[r2SCAN meta-GGA] triclinic dicalcium diarsenate (P-1): electron self-trapping energy = 0.85 eV, electron polaron level depth (E_CBM − ε_pol) = 3.14 eV, electron self-trapping energy at a metal or metalloid site = 0.85 eV
[r2SCAN+rVV10] orthorhombic lithium orthotitanate (Cmcm): electron self-trapping energy = 1.06 eV, electron polaron level depth (E_CBM − ε_pol) = 2.27 eV, depth of the small electron polaron state localised on titanium = 2.27 eV
[r2SCAN meta-GGA] trigonal In2MoO6 (P321): electron self-trapping energy = 0.24 eV, electron polaron level depth (E_CBM − ε_pol) = 0.77 eV
[r2SCAN meta-GGA] WO3 (P63cm) (remark: no self-trapped carrier was found): electron self-trapping energy = 0.00 eV
[r2SCAN+rVV10] monoclinic (CO2)(TeF6) (P2/m): electron self-trapping energy = 0.97 eV, electron polaron level depth (E_CBM − ε_pol) = 2.28 eV
[r2SCAN meta-GGA] monoclinic LiAgAu2Ti2O6 (C2) (remark: no self-trapped carrier was found): electron self-trapping energy = 0.00 eV
[r2SCAN meta-GGA] orthorhombic BaMg2O3 (Immm) (remark: no self-trapped carrier was found): electron self-trapping energy = 0.00 eV
[r2SCAN meta-GGA] monoclinic Cs2KB6O10Br (Cm): electron self-trapping energy = 1.02 eV, electron polaron level depth (E_CBM − ε_pol) = 3.36 eV
[r2SCAN meta-GGA] triclinic NaAg3Ge2O6 (P1) (remark: no self-trapped carrier was found): electron self-trapping energy = 0.00 eV
[r2SCAN meta-GGA] alpha-YPS: electron self-trapping energy = 0.79 eV, electron polaron level depth (E_CBM − ε_pol) = 3.12 eV, depth of the small electron polaron state localised on yttrium = 3.12 eV
[r2SCAN meta-GGA] triclinic barium metatitanate (P-1): electron self-trapping energy = 0.76 eV, electron polaron level depth (E_CBM − ε_pol) = 1.88 eV, depth of the small electron polaron state localised on titanium = 1.88 eV
[r2SCAN meta-GGA] tetragonal gallium orthotantalate (I41md) (remark: no self-trapped carrier was found): electron self-trapping energy = 0.00 eV